Relaxed structures from a DFT study of CoCp(CO)2 adsorbed on bare α-quartz SiO2(0001), closed by siloxane bridges

They can include metastable forms and reference structures, such as a clean host or a free molecule. Learned potentials proposed many of the starting structures, and made any amorphous part.

A slab (C7CoH19O79Si35), relaxed in r2SCAN+rVV10 with the first 56 atoms held:
141
Lattice="12.8783 0 0 -6.4392 11.153 0 0 0 29" pbc="T T F"
O 4.898 0.035 5
H 0.004 0.703 5.009
O 0.299 1.628 5
H 8.283 2.296 5.009
O 8.578 3.221 5
H 3.683 3.89 5.009
O 3.978 4.815 5
H -0.916 5.483 5.009
O -0.621 6.408 5
H 7.363 7.076 5.009
O 7.658 8.001 5
H 2.764 8.669 5.009
O 3.058 9.595 5
H -1.836 10.263 5.009
H 6.634 0.006 5.192
H 2.035 1.599 5.192
H 10.314 3.192 5.192
H 5.714 4.786 5.192
H 1.115 6.379 5.192
H -3.485 7.972 5.192
H 4.794 9.565 5.192
O 7.541 0.274 5.441
O 2.942 1.867 5.441
O -1.658 3.46 5.441
O 6.621 5.053 5.441
O 2.022 6.647 5.441
O -2.578 8.24 5.441
O 5.701 9.833 5.441
Si 4.106 0.968 6.098
Si -0.493 2.562 6.098
Si 7.786 4.155 6.098
Si 3.187 5.748 6.098
Si -1.413 7.341 6.098
Si 6.866 8.935 6.098
Si 2.267 10.528 6.098
O 9.677 0.513 6.697
O 5.077 2.107 6.697
O 0.478 3.7 6.697
O 8.757 5.293 6.697
O 4.157 6.887 6.697
O -0.442 8.48 6.697
O -5.042 10.073 6.697
O -0.869 1.538 7.291
O 7.41 3.131 7.291
O 2.81 4.724 7.291
O -1.789 6.317 7.291
O 6.49 7.911 7.291
O 1.891 9.504 7.291
O -2.709 11.097 7.291
Si 10.744 0.739 7.89
Si 6.144 2.333 7.89
Si 1.545 3.926 7.89
Si -3.054 5.519 7.89
Si 5.224 7.113 7.89
Si 0.625 8.706 7.89
Si -3.974 10.299 7.89
O 6.544 0.881 8.457
O 1.948 2.475 8.46
O 10.221 4.064 8.452
O 5.622 5.662 8.462
O 1.027 7.252 8.451
O -3.578 8.846 8.458
O 4.712 10.442 8.456
O 10.146 1.571 9.132
O 5.555 3.169 9.134
O 0.945 4.758 9.129
O -3.641 6.353 9.136
O 4.634 7.95 9.133
O 0.037 9.541 9.135
O -4.561 11.136 9.135
Si 1.867 1.482 9.721
Si 10.136 3.071 9.712
Si 5.542 4.668 9.723
Si 0.94 6.259 9.711
Si -3.657 7.854 9.721
Si 4.625 9.451 9.718
Si 0.024 11.042 9.72
O 7.706 0.247 10.69
O 0.555 1.587 10.673
O 3.107 1.84 10.695
O 8.829 3.182 10.668
O -1.492 3.42 10.677
O 4.232 4.768 10.676
O 6.785 5.021 10.694
O -0.374 6.372 10.656
O 2.191 6.599 10.675
O 7.907 7.954 10.669
O -2.417 8.214 10.693
O 3.312 9.567 10.665
O 5.869 9.802 10.69
O -1.288 11.151 10.669
Si 7.834 0.316 12.305
Si 0.511 1.43 12.297
Si 3.236 1.909 12.31
Si 8.79 3.026 12.292
Si -1.359 3.506 12.287
Si 4.187 4.62 12.301
Si 6.913 5.099 12.309
Si -0.41 6.221 12.283
Si 2.318 6.694 12.289
Si 7.867 7.807 12.295
Si -2.288 8.286 12.31
Si 3.27 9.401 12.29
Si 5.992 9.876 12.306
Si -1.328 10.99 12.295
O 8.866 1.475 12.708
O 4.259 3.07 12.722
O -0.326 4.664 12.683
O 7.944 6.256 12.714
O 3.361 7.844 12.675
O -1.246 9.438 12.699
O -5.855 11.034 12.712
O -1.764 6.861 12.844
O 3.764 0.493 12.857
O 6.381 0.598 12.936
O -0.831 2.097 12.858
O 1.781 2.189 12.944
O 7.449 3.685 12.861
O 10.067 3.785 12.928
O 2.839 5.279 12.86
O 5.46 5.374 12.943
O 0.862 6.99 12.903
O 6.519 8.46 12.856
O -3.743 8.568 12.935
O 1.922 10.052 12.852
O 4.538 10.161 12.934
H 0.874 3.978 14.959
H -1.78 4.4 15.236
O -1.823 8.414 15.639
O 2.277 7.928 15.662
C 0.363 4.315 15.846
C 1.364 7.285 15.945
C -1.09 7.574 15.927
C -1.019 4.535 15.99
Co 0.004 6.319 16.333
C 0.985 4.682 17.089
H 2.046 4.653 17.286
C -1.256 5.021 17.327
H -2.218 5.299 17.726
C -0.021 5.077 18.016
H 0.134 5.396 19.033

A slab (C7CoH19O79Si35), relaxed in r2SCAN+rVV10 with the first 56 atoms held:
141
Lattice="12.8783 0 0 -6.4392 11.153 0 0 0 29" pbc="T T F"
O 4.898 0.035 5
H 0.004 0.703 5.009
O 0.299 1.628 5
H 8.283 2.296 5.009
O 8.578 3.221 5
H 3.683 3.89 5.009
O 3.978 4.815 5
H -0.916 5.483 5.009
O -0.621 6.408 5
H 7.363 7.076 5.009
O 7.658 8.001 5
H 2.764 8.669 5.009
O 3.058 9.595 5
H -1.836 10.263 5.009
H 6.634 0.006 5.192
H 2.035 1.599 5.192
H 10.314 3.192 5.192
H 5.714 4.786 5.192
H 1.115 6.379 5.192
H -3.485 7.972 5.192
H 4.794 9.565 5.192
O 7.541 0.274 5.441
O 2.942 1.867 5.441
O -1.658 3.46 5.441
O 6.621 5.053 5.441
O 2.022 6.647 5.441
O -2.578 8.24 5.441
O 5.701 9.833 5.441
Si 4.106 0.968 6.098
Si -0.493 2.562 6.098
Si 7.786 4.155 6.098
Si 3.187 5.748 6.098
Si -1.413 7.341 6.098
Si 6.866 8.935 6.098
Si 2.267 10.528 6.098
O 9.677 0.513 6.697
O 5.077 2.107 6.697
O 0.478 3.7 6.697
O 8.757 5.293 6.697
O 4.157 6.887 6.697
O -0.442 8.48 6.697
O -5.042 10.073 6.697
O -0.869 1.538 7.291
O 7.41 3.131 7.291
O 2.81 4.724 7.291
O -1.789 6.317 7.291
O 6.49 7.911 7.291
O 1.891 9.504 7.291
O -2.709 11.097 7.291
Si 10.744 0.739 7.89
Si 6.144 2.333 7.89
Si 1.545 3.926 7.89
Si -3.054 5.519 7.89
Si 5.224 7.113 7.89
Si 0.625 8.706 7.89
Si -3.974 10.299 7.89
O 6.544 0.88 8.456
O 1.941 2.471 8.453
O 10.223 4.066 8.457
O 5.625 5.662 8.46
O 1.029 7.252 8.451
O -3.582 8.843 8.452
O 4.706 10.442 8.461
O 10.151 1.575 9.133
O 5.557 3.17 9.135
O 0.957 4.758 9.134
O -3.644 6.353 9.135
O 4.632 7.949 9.133
O 0.037 9.54 9.135
O -4.561 11.133 9.136
Si 1.862 1.482 9.718
Si 10.138 3.074 9.717
Si 5.543 4.669 9.722
Si 0.946 6.26 9.712
Si -3.66 7.854 9.716
Si 4.62 9.448 9.722
Si 0.023 11.042 9.72
O 7.707 0.246 10.688
O 0.549 1.583 10.668
O 3.103 1.847 10.686
O 8.829 3.183 10.671
O -1.495 3.428 10.687
O 4.231 4.773 10.672
O 6.785 5.027 10.694
O -0.373 6.361 10.652
O 2.186 6.613 10.686
O 7.907 7.954 10.67
O -2.419 8.222 10.682
O 3.309 9.556 10.672
O 5.865 9.799 10.693
O -1.288 11.15 10.668
Si 7.829 0.319 12.304
Si 0.508 1.431 12.293
Si 3.232 1.91 12.302
Si 8.786 3.027 12.295
Si -1.368 3.502 12.3
Si 4.184 4.619 12.297
Si 6.909 5.099 12.31
Si -0.417 6.211 12.275
Si 2.31 6.692 12.302
Si 7.867 7.808 12.294
Si -2.285 8.286 12.297
Si 3.263 9.399 12.298
Si 5.988 9.877 12.308
Si -1.332 10.993 12.295
O 8.862 1.476 12.708
O 4.261 3.067 12.711
O -0.338 4.662 12.707
O 7.939 6.257 12.721
O 3.345 7.845 12.7
O -1.246 9.436 12.691
O -5.859 11.034 12.711
O 3.751 0.488 12.841
O -1.775 6.853 12.82
O 6.376 0.603 12.932
O -0.838 2.09 12.856
O 1.777 2.191 12.934
O 7.443 3.686 12.861
O 10.059 3.785 12.937
O 2.835 5.275 12.855
O 5.455 5.376 12.94
O 0.849 6.971 12.918
O 6.523 8.463 12.86
O -3.738 8.56 12.939
O 1.916 10.055 12.855
O 4.535 10.156 12.939
H -3.21 6.537 15.057
H -0.927 5.157 15.369
O 1.767 8.203 15.583
O -1.622 10.556 15.596
C -2.58 6.534 15.932
C 0.659 8.06 15.858
C -1.373 9.466 15.873
C -1.386 5.811 16.094
Co -0.987 7.852 16.295
C -2.782 7.303 17.128
H -3.599 7.986 17.299
C -0.856 6.113 17.4
H 0.065 5.722 17.805
C -1.738 7.006 18.051
H -1.621 7.42 19.04
